First-principles data

DFT-r2SCAN predicts that C-site P impurity at the basal 90° Shockley partial dislocation with Si core in SiC [P6$_{3}$mc] (4H polytype, Burgers vector 1/3⟨1-100⟩, line along ⟨11-20⟩, glide plane (0001), core structure: glide set, with the double-period reconstruction, one defect per 12.3 Å of line) has a distance from P to its nearest atom (in the bulk, charge +1) of 2.15 Å and a Löwdin charge of P (in the bulk, charge +1) of -0.11 e.